compound, case, method, remark, result
bare W(110), "reaction HfCp2Me2 → Hf(C5H5)2Me* + Me* (HfCp2Me2 = bis(cyclopentadienyl)dimethylhafnium) at a full inhibitor layer of butylphosphonic acid (bound by BuPO3H2 → PC4H10O3* + ½ H2; 5.4 per nm²), less one molecule per cell,, 1.48 nm² cell, gas at 10 Pa", transition-state theory on r²SCAN+rVV10, "not checked against measurements; from a constrained structure, not a true saddle; its electronic state is in doubt; the final products' energy is unknown; the inhibitors move aside, over an unknown barrier; the reference layer relaxed to a lower form; with estimated vibrations", "common logarithm of the net per-site reaction rate in s⁻¹ at 150 °C, competition from other reactions ignored -67.5; common logarithm of the net per-site reaction rate in s⁻¹ at 250 °C, competition from other reactions ignored -55.4; common logarithm of the net per-site reaction rate in s⁻¹ at 350 °C, competition from other reactions ignored -47.1"
amorphous SiO2 with 4.1 OH/nm², "reaction C8H11O3Si* + H* → C8H12O3Si at a full inhibitor layer of trimethoxy(phenyl)silane (bound by SiPh(OMe)3 + H* → SiC8H11O2* + CH4O; 2.1 per nm²), surface cell area 1.45 nm²", transition-state theory on ωB97M-V//r²SCAN+rVV10, r2SCAN+rVV10 missed its lab check on layers' densities and losses; one patch of a glass that a learned potential made; the reference surface relaxed to a lower form; the slab has a lower form; with estimated vibrations, "common logarithm of the net per-site reaction rate in s⁻¹ at 150 °C, competition from other reactions ignored -15.3; common logarithm of the net per-site reaction rate in s⁻¹ at 250 °C, competition from other reactions ignored -8.7; common logarithm of the net per-site reaction rate in s⁻¹ at 350 °C, competition from other reactions ignored -4.3; common logarithm of the net per-site reaction rate in s⁻¹ at 450 °C, competition from other reactions ignored -1.1"
amorphous TiO2 with 4.1 OH/nm², "reaction Ru(EtCp)2 → Ru(EtCp)* + EtCp* (Ru(EtCp)2 = bis(ethylcyclopentadienyl)ruthenium), 1.46 nm² supercell, gas pressure 10 Pa", transition-state theory on rev-vdW-DF2//r²SCAN+rVV10, "this method missed its lab check on sticking probabilities; a higher saddle may lie on the way; one patch of a glass that a learned potential made; the product can fall back, so it assumes a further step that takes 1 s; the saddle covers only part of the step; the saddle may be that of another motion; with estimated vibrations", "common logarithm of the net per-site reaction rate in s⁻¹ at 150 °C, competition from other reactions ignored -26.4; common logarithm of the net per-site reaction rate in s⁻¹ at 250 °C, competition from other reactions ignored -22.2; common logarithm of the net per-site reaction rate in s⁻¹ at 350 °C, competition from other reactions ignored -20.9; common logarithm of the net per-site reaction rate in s⁻¹ at 450 °C, competition from other reactions ignored -20.0"
bare Cu(111), "reaction Mo(MeCp)(CO)2(NO) → C8H6MoNO3* + H* (by C-H scission; Mo(MeCp)(CO)2(NO) = dicarbonyl(methylcyclopentadienyl)(nitrosyl)molybdenum), 0.88 nm² cell, gas at 10 Pa", transition-state theory on rev-vdW-DF2//r²SCAN+rVV10, this method missed its lab check on sticking probabilities; a lower path may exist; assumes that the H is carried off; with estimated vibrations, "common logarithm of the net per-site reaction rate in s⁻¹ at 150 °C, competition from other reactions ignored -11.1; common logarithm of the net per-site reaction rate in s⁻¹ at 250 °C, competition from other reactions ignored -9.4; common logarithm of the net per-site reaction rate in s⁻¹ at 350 °C, competition from other reactions ignored -8.1; common logarithm of the net per-site reaction rate in s⁻¹ at 450 °C, competition from other reactions ignored -7.2"
amorphous Ta2O5 with 4.7 OH per nm², "reaction [C2H5O]* + HfCl4 → Cl* + [C2H5O]HfCl3 at a full inhibitor layer of ethanol (bound by EtOH + OH* → C2H5O* + H2O; 4.7 per nm²), less one molecule per cell,, 1.27 nm² cell, gas at 10 Pa", transition-state theory on rev-vdW-DF2//r²SCAN+rVV10, not checked against measurements; an upper limit; one patch of a glass that a learned potential made; the slab has a lower form; with estimated vibrations, "common logarithm of the net per-site reaction rate in s⁻¹ at 150 °C, competition from other reactions ignored 4.1; common logarithm of the net per-site reaction rate in s⁻¹ at 250 °C, competition from other reactions ignored 4.1; common logarithm of the net per-site reaction rate in s⁻¹ at 350 °C, competition from other reactions ignored 4.1"
amorphous MoO3 with 4.1 OH per nm² (a model of molybdenum's native oxide), "reaction HfCp(NMe2)3 → Hf(C5H5)(NMe2)2* + NMe2* (HfCp(NMe2)3 = (cyclopentadienyl)tris(dimethylamido)hafnium), 1.46 nm² cell, gas at 10 Pa", transition-state theory on r²SCAN+rVV10, "this method missed its lab check on sticking probabilities; a lower path may exist; an electron probably moves on adsorption; one patch of a glass that a learned potential made; the path was followed in a higher electronic state; the product can fall back, so it assumes a further step that takes 1 s; with estimated vibrations", "common logarithm of the net per-site reaction rate in s⁻¹ at 150 °C, competition from other reactions ignored 2.3; common logarithm of the net per-site reaction rate in s⁻¹ at 250 °C, competition from other reactions ignored -0.2; common logarithm of the net per-site reaction rate in s⁻¹ at 350 °C, competition from other reactions ignored -2.9; common logarithm of the net per-site reaction rate in s⁻¹ at 450 °C, competition from other reactions ignored -4.8"
bare ruthenium(0001), "reaction [C5H6O2]H* + Ru(EtCp)(NC4H4) → [C5H6O2]Ru(NC4H4)* + EtCpH (Ru(EtCp)(NC4H4) = (ethylcyclopentadienyl)(pyrrolyl)ruthenium) at a full inhibitor layer of acetylacetone (enol) (bound by Hacac → C5H7O2* + ½ H2; 2.5 per nm²), 1.57 nm² supercell, gas pressure 10 Pa", transition-state theory on rev-vdW-DF2//r²SCAN+rVV10, "not checked against measurements; from a constrained structure, not a true saddle; the final products' energy is unknown; with estimated vibrations", "common logarithm of the net per-site reaction rate in s⁻¹ at 150 °C, competition from other reactions ignored -37.0; common logarithm of the net per-site reaction rate in s⁻¹ at 250 °C, competition from other reactions ignored -30.1; common logarithm of the net per-site reaction rate in s⁻¹ at 350 °C, competition from other reactions ignored -25.5"
bare molybdenum(110), "reaction Mo(NtBu)2(NMe2)2 → Mo(NtBu)(NMe2)2* + NtBu* (Mo(NtBu)2(NMe2)2 = bis(tert-butylimido)bis(dimethylamido)molybdenum) at a full inhibitor layer of butylphosphonic acid (bound by BuPO3H2 → PC4H10O3* + ½ H2; 5.9 per nm²), 1.54 nm² supercell, gas pressure 10 Pa", transition-state theory on rev-vdW-DF2//r²SCAN+rVV10, "not checked against measurements; a structure isn't fully relaxed; a surface atom is drawn up, over an unknown barrier; from a constrained structure, not a true saddle; its electronic state is in doubt; the final products' energy is unknown; with estimated vibrations", "common logarithm of the net per-site reaction rate in s⁻¹ at 150 °C, competition from other reactions ignored -92.3; common logarithm of the net per-site reaction rate in s⁻¹ at 250 °C, competition from other reactions ignored -75.9; common logarithm of the net per-site reaction rate in s⁻¹ at 350 °C, competition from other reactions ignored -64.7"
amorphous WO3 with 4.1 OH per nm² (a model of tungsten's native oxide), "reaction O-H* + HfCp(OMe)3 → O-Hf(C5H5)(OMe)2* + MeOH (HfCp(OMe)3 = (cyclopentadienyl)trimethoxohafnium), 1.46 nm² cell, gas at 10 Pa", transition-state theory on r²SCAN+rVV10, this method missed its lab check on sticking probabilities; a structure isn't fully relaxed; an upper limit; no saddle was found; one patch of a glass that a learned potential made; the adsorbed molecule has a nearly broken bond, "common logarithm of the net per-site reaction rate in s⁻¹ at 150 °C, competition from other reactions ignored 4.1; common logarithm of the net per-site reaction rate in s⁻¹ at 250 °C, competition from other reactions ignored 4.1; common logarithm of the net per-site reaction rate in s⁻¹ at 350 °C, competition from other reactions ignored 4.1; common logarithm of the net per-site reaction rate in s⁻¹ at 450 °C, competition from other reactions ignored 4.0"
"amorphous Si3N4 film surface with NH2 and NH site densities of 4.3 and 4.3 nm⁻², respectively", "reaction N-H* + HfI4 → N-HfI3* + HI at a full inhibitor layer of acetylacetone (enol) (bound by Hacac + NH2* → C5H7O2* + NH3; 3.4 per nm²), less one molecule per cell,, 1.16 nm² supercell, gas pressure 10 Pa", transition-state theory on HSE06-D3(BJ)//r²SCAN+rVV10, "not checked against measurements; from a constrained structure, not a true saddle; its edge-sharing tetrahedra may be unusually reactive; one patch of a glass that a learned potential made; the slab has a lower form; with estimated vibrations", "common logarithm of the net per-site reaction rate in s⁻¹ at 150 °C, competition from other reactions ignored -20.6; common logarithm of the net per-site reaction rate in s⁻¹ at 250 °C, competition from other reactions ignored -14.5; common logarithm of the net per-site reaction rate in s⁻¹ at 350 °C, competition from other reactions ignored -10.7"
bare TiN(100), "reaction SiMe2(nBu)(NMe2) → C8H20NSi* + H* (by C-H scission, with the H going to the surface's N; SiMe2(nBu)(NMe2) = butyl(dimethylamino)dimethylsilane), 1.16 nm² cell, gas at 10 Pa", transition-state theory on rev-vdW-DF2//r²SCAN+rVV10, "this method missed its lab check on sticking probabilities; crowded by its periodic images; the product can fall back, so it assumes a further step that takes 1 s; with estimated vibrations", "common logarithm of the net per-site reaction rate in s⁻¹ at 150 °C, competition from other reactions ignored -12.7; common logarithm of the net per-site reaction rate in s⁻¹ at 250 °C, competition from other reactions ignored -13.7; common logarithm of the net per-site reaction rate in s⁻¹ at 350 °C, competition from other reactions ignored -14.3; common logarithm of the net per-site reaction rate in s⁻¹ at 450 °C, competition from other reactions ignored -14.7"
bare C54 TiSi2(001) surface, "reaction Mo(NMe2)4 → C8H23MoN4* + H* (by C-H scission; Mo(NMe2)4 = tetrakis(dimethylamido)molybdenum), 1.57 nm² supercell, gas pressure 10 Pa", transition-state theory on optB88-vdW//r²SCAN+rVV10, r2SCAN+rVV10 missed its lab check on sticking probabilities; assumes that the H is carried off; other bonds change too; the slab has a lower form, "common logarithm of the net per-site reaction rate in s⁻¹ at 150 °C, competition from other reactions ignored 4.1; common logarithm of the net per-site reaction rate in s⁻¹ at 250 °C, competition from other reactions ignored 4.1; common logarithm of the net per-site reaction rate in s⁻¹ at 350 °C, competition from other reactions ignored 4.1; common logarithm of the net per-site reaction rate in s⁻¹ at 450 °C, competition from other reactions ignored 4.1"
amorphous Al2O3 with 7.2 OH/nm², "reaction C2H5* + H2 → C2H6 + H* at a full inhibitor layer of iodoethane (bound by EtI + H* → C2H5* + HI; 4.5 per nm²), 1.11 nm² supercell, gas pressure 10 Pa", transition-state theory on r²SCAN+rVV10, this method missed its lab check on layers' densities and losses; one patch of a glass that a learned potential made; the slab has a lower form; with estimated vibrations, "common logarithm of the net per-site reaction rate in s⁻¹ at 150 °C, competition from other reactions ignored -41.0; common logarithm of the net per-site reaction rate in s⁻¹ at 250 °C, competition from other reactions ignored -32.8; common logarithm of the net per-site reaction rate in s⁻¹ at 350 °C, competition from other reactions ignored -27.2; common logarithm of the net per-site reaction rate in s⁻¹ at 450 °C, competition from other reactions ignored -23.2"
amorphous HfO2 with 6.7 OH/nm², "reaction O-H* + HfI4 → O-HfI3* + HI at a full inhibitor layer of aniline (bound by aniline + OH* → C6H6N* + H2O; 4.2 per nm²), 1.19 nm² supercell, gas pressure 10 Pa", transition-state theory on HSE06-D3(BJ)//r²SCAN+rVV10, not checked against measurements; a higher saddle may lie on the way; one patch of a glass that a learned potential made; other bonds change too; with estimated vibrations, "common logarithm of the net per-site reaction rate in s⁻¹ at 150 °C, competition from other reactions ignored -19.1; common logarithm of the net per-site reaction rate in s⁻¹ at 250 °C, competition from other reactions ignored -15.9; common logarithm of the net per-site reaction rate in s⁻¹ at 350 °C, competition from other reactions ignored -13.6"
bare Pt(111), "reaction MoCp2H2 → MoH2(C5H5)* + C5H5* (MoCp2H2 = bis(cyclopentadienyl)dihydridomolybdenum), 1.07 nm² cell, gas at 10 Pa", transition-state theory on r²SCAN+rVV10, this method missed its lab check on sticking probabilities; a higher saddle may lie on the way; its electronic state is in doubt; the adsorbed molecule has a nearly broken bond; the path was followed in a higher electronic state, "common logarithm of the net per-site reaction rate in s⁻¹ at 150 °C, competition from other reactions ignored 4.2; common logarithm of the net per-site reaction rate in s⁻¹ at 250 °C, competition from other reactions ignored 4.2; common logarithm of the net per-site reaction rate in s⁻¹ at 350 °C, competition from other reactions ignored 4.1; common logarithm of the net per-site reaction rate in s⁻¹ at 450 °C, competition from other reactions ignored 4.1"
"NiSi(010) (bare, space group Pnma, shortest axis b)", "reaction BuSH → SBu* + H* (by S-H scission; BuSH = butanethiol), 1.13 nm² supercell, gas pressure 10 Pa", transition-state theory on optB88-vdW//r²SCAN+rVV10, r2SCAN+rVV10 missed its lab check on sticking probabilities; assumes that the H is carried off; the slab has a lower form, "common logarithm of the net per-site reaction rate in s⁻¹ at 150 °C, competition from other reactions ignored 4.4; common logarithm of the net per-site reaction rate in s⁻¹ at 250 °C, competition from other reactions ignored 4.4; common logarithm of the net per-site reaction rate in s⁻¹ at 350 °C, competition from other reactions ignored 4.3; common logarithm of the net per-site reaction rate in s⁻¹ at 450 °C, competition from other reactions ignored 4.3"
"native oxide of Co metal (wurtzite CoO(0001) model, 5.7 bridging OH groups per nm²)", "reaction OH* + H2 → H* + H2O, 1.40 nm² supercell, gas pressure 10 Pa", transition-state theory on r²SCAN+rVV10, this method missed its lab check on barriers; with estimated vibrations, "common logarithm of the net per-site reaction rate in s⁻¹ at 150 °C, competition from other reactions ignored -10.0; common logarithm of the net per-site reaction rate in s⁻¹ at 250 °C, competition from other reactions ignored -6.9; common logarithm of the net per-site reaction rate in s⁻¹ at 350 °C, competition from other reactions ignored -4.9; common logarithm of the net per-site reaction rate in s⁻¹ at 450 °C, competition from other reactions ignored -3.4"
Cu2O(100) with 5.6 bridging OH per nm² (a model of copper's native oxide), "reaction [C2H3O2]* + Hf(NMe2)4 → NMe2* + [C2H3O2]Hf(NMe2)3* (Hf(NMe2)4 = tetrakis(dimethylamido)hafnium) at a full inhibitor layer of acetic acid (bound by AcOH + OH* → C2H3O2* + H2O; 5.6 per nm²), 1.43 nm² cell, gas at 10 Pa", transition-state theory on rev-vdW-DF2//r²SCAN+rVV10, "not checked against measurements; an unconfirmed saddle; in the adsorbed product the ligand only bridges to the surface; the product can fall back, so it assumes a further step that takes 1 s; with estimated vibrations", "common logarithm of the net per-site reaction rate in s⁻¹ at 150 °C, competition from other reactions ignored -24.4; common logarithm of the net per-site reaction rate in s⁻¹ at 250 °C, competition from other reactions ignored -23.5; common logarithm of the net per-site reaction rate in s⁻¹ at 350 °C, competition from other reactions ignored -22.9"
"AlN(0001), with NH2 on three in four of the top Al atoms and NH3 on the rest", "reaction N-H* + Hf(NO3)4 → N-Hf(NO3)3* + HNO3, 1.00 nm² cell, gas at 10 Pa", transition-state theory on rev-vdW-DF2//r²SCAN+rVV10, this method missed its lab check on sticking probabilities; a higher saddle may lie on the way; an upper limit; the adsorbed molecule has a nearly broken bond; the polar slab has an unscreened field, "common logarithm of the net per-site reaction rate in s⁻¹ at 150 °C, competition from other reactions ignored -16.8; common logarithm of the net per-site reaction rate in s⁻¹ at 250 °C, competition from other reactions ignored -14.1; common logarithm of the net per-site reaction rate in s⁻¹ at 350 °C, competition from other reactions ignored -12.2; common logarithm of the net per-site reaction rate in s⁻¹ at 450 °C, competition from other reactions ignored -10.8"
"Cl-terminated Si(100)-(2×1), one Cl per surface dimer atom", "reaction Cl* + SiH3Me → H* + SiH2MeCl (SiH3Me = methylsilane), 1.18 nm² supercell, gas pressure 10 Pa", transition-state theory on rev-vdW-DF2//r²SCAN+rVV10, this method missed its lab check on sticking probabilities, "common logarithm of the net per-site reaction rate in s⁻¹ at 150 °C, competition from other reactions ignored -14.6; common logarithm of the net per-site reaction rate in s⁻¹ at 250 °C, competition from other reactions ignored -11.7; common logarithm of the net per-site reaction rate in s⁻¹ at 350 °C, competition from other reactions ignored -9.7; common logarithm of the net per-site reaction rate in s⁻¹ at 450 °C, competition from other reactions ignored -8.2"
m-ZrO2(-111) hydroxylated with 4.5 bridging OH nm⁻², "reaction C6H6N* + H* → aniline at a full inhibitor layer of aniline (bound by aniline + OH* → C6H6N* + H2O; 2.3 per nm²), surface cell area 1.33 nm²", transition-state theory on ωB97M-V//r²SCAN+rVV10, r2SCAN+rVV10 missed its lab check on layers' densities and losses, "common logarithm of the net per-site reaction rate in s⁻¹ at 150 °C, competition from other reactions ignored -3.0; common logarithm of the net per-site reaction rate in s⁻¹ at 250 °C, competition from other reactions ignored 1.0; common logarithm of the net per-site reaction rate in s⁻¹ at 350 °C, competition from other reactions ignored 3.6; common logarithm of the net per-site reaction rate in s⁻¹ at 450 °C, competition from other reactions ignored 5.6"